DFT results

According to PET-OMat-S (machine-learned potential), CaZrIr2Al (space group I-4m2, No. 119) has a formation energy of -0.75 eV/atom. According to rev-vdW-DF2, OsAlO4 (space group P2_1/c, No. 14) (remark: doubtful: it includes the strain energy of another functional's geometry) has a formation energy of -1.97 eV/atom. At the MS0 level, Zn2PCl2 (space group C2/m) (remark: doubtful: the cell isn't fully relaxed) shows a formation energy of -0.71 eV/atom. According to rSCAN, ZrTiPdIn (space group P4mm, No. 99) (remark: doubtful: it includes the strain energy of another functional's geometry) has a formation energy of -0.43 eV/atom. According to r2SCAN+SOC, Ba2Sr2ZnCd (space group Amm2) has a formation energy of -0.19 eV/atom. According to hybrid DFT (HSE06), MgNi2AuN (space group P4/mmm) has a formation energy of -0.22 eV/atom. According to optPBE-vdW, A15 Nb3Au has a formation energy of -0.10 eV/atom. According to r2SCAN+D3(BJ)-ATM, LaYO2BrI (space group Imm2, No. 44) has a formation energy of -3.28 eV/atom. At the r2SCAN+SOC level, InAl3N2Sb2 (space group Cm) (remark: doubtful: it includes the strain energy of another functional's geometry) shows a formation energy of -0.38 eV/atom. At the optB88-vdW level, Na2TeI6 (space group P-31m, No. 162) shows a formation energy of -1.10 eV/atom. At the DFT (r2SCAN) level, Ga3NPSb (space group P3m1, No. 156) shows a formation energy of -0.06 eV/atom. At the DFT (PBEsol) level, Pt5Au (space group P4/mmm, No. 123) shows a formation energy of 0.02 eV/atom. According to OFR2, Cu2CoSiSe4 (space group Fmm2) (remark: doubtful: it includes the strain energy of another functional's geometry) has a formation energy of -0.28 eV/atom. At the DFT (PBEsol) level, Ca2IrNiO6 (space group I4/m) shows a formation energy of -1.70 eV/atom. According to vdW-DF2, CsBaCO3F (space group P-6m2, No. 187) has a formation energy of -2.66 eV/atom. At the r2SCAN+D3(BJ)-ATM level, SrCaO2 (space group I41/amd) shows a formation energy of -3.13 eV/atom.